Simulation summary

We ran DD-r2SCAN on Te on Si's site next to interstitial C in diamond cubic Si in Fd-3m (net spin 1 μB at charge +1 and 0 μB at charge 0) (remark: such values missed their lab check) and found that its emission width at 0 K (electron capture at charge +1) is 0.12 eV and its emission width at 0 K (hole capture at charge 0) is 0.12 eV.

We ran DD-r2SCAN on C incorporated on the N sublattice next to a H interstitial in beta-Si3N4 (N site type: 3 × Si at mean 1.74 Å, spin polarization 1 μB at q = -1 and 0 μB at q = -2, metastable minimum used for q = -2) (remark: one charge is never the lowest (negative U); the pair isn't bound at some charges; such values missed their lab check) and found that its emission width at 0 K (hole capture at charge -2) is 0.81 eV.

We ran DD-r2SCAN on Ti incorporated on the Hf sublattice next to a N interstitial in monoclinic HfO2 (spin magnetic moments of 0 and 1 μB in charge states +3 and +2, respectively, metastable in charge state +2) (remark: it has rearranged away from the named sites; such values missed their lab check) and found that its emission width at 0 K (electron capture at charge +3) is 0.58 eV.

We ran HISS on As incorporated on the Ge sublattice in tetragonal GeO2 (total magnetization (μB): 1 for q = 0, 0 for q = -1) (remark: one charge is never the lowest (negative U); such values missed their lab check) and found that its emission width at 0 K (hole capture at charge -1) is 0.71 eV.

We ran DD-r2SCAN on a N interstitial in monoclinic ZrO2 (spin magnetic moments of 1 and 0 μB in charge states 0 and -1, respectively, metastable in charge state 0) (remark: one charge is never the lowest (negative U); the host also self-traps holes; such values missed their lab check) and found that its emission width at 0 K (hole capture at charge -1) is 0.59 eV.

When Ge incorporated on the La sublattice in hexagonal La2O3 (spin magnetic moments of 1 and 0 μB in charge states 0 and -1, respectively, metastable in charge state 0) is calculated with DD-r2SCAN (remark: one charge is never the lowest (negative U); the host also self-traps holes; such values missed their lab check), the emission width at 0 K (hole capture at charge -1) is 0.51 eV.

When Cu incorporated on the Y sublattice in cubic Y2O3 (Y site type: 6 × O at mean 2.28 Å, spin polarization 1 μB at q = -1 and 0 μB at q = -2) is calculated with HISS (remark: it has rearranged away from the named sites; the host also self-traps holes; such values missed their lab check), the emission width at 0 K (hole capture at charge -2) is 0.51 eV.

When Mg incorporated on the Si sublattice in 3C-SiC in F-43m, cubic (total magnetization (μB): 3 for q = +1, 2 for q = 0) is calculated with DD-r2SCAN (remark: such values missed their lab check), the emission width at 0 K (electron capture at charge +1) is 0.40 eV.

We ran DD-r2SCAN on Mo incorporated on the Al sublattice in sapphire (Al2O3) (total magnetization (μB): 1 for q = +2, 2 for q = +1) (remark: such values missed their lab check) and found that its emission width at 0 K (electron capture at charge +2) is 0.79 eV and its emission width at 0 K (hole capture at charge +1) is 0.73 eV.

We ran DD-r2SCAN on Cu incorporated on the Ga sublattice in zinc-blende GaP in F-43m, cubic (total magnetization (μB): 2 for q = 0, 1 for q = -1) (remark: such values missed their lab check) and found that its emission width at 0 K (electron capture at charge 0) is 0.12 eV and its emission width at 0 K (hole capture at charge -1) is 0.11 eV.

We ran DD-r2SCAN on Mn incorporated on the Sn sublattice in rutile SnO2 (total magnetization (μB): 3 for q = 0, 4 for q = -1) (remark: such values missed their lab check) and found that its emission width at 0 K (hole capture at charge -1) is 0.55 eV.

When Sc incorporated on the Hf sublattice next to an O monovacancy in HfZrO4 (hafnium zirconium oxide) in Pc, monoclinic (at an O site coordinated by 2 Hf and 1 Zr (mean distance 2.11 Å), magnetic moment 1 μB in charge state 0 and 0 μB in charge state -1, metastable configuration in charge state -1) is calculated with HISS (remark: the host also self-traps holes; such values missed their lab check), the emission width at 0 K (hole capture at charge -1) is 0.51 eV.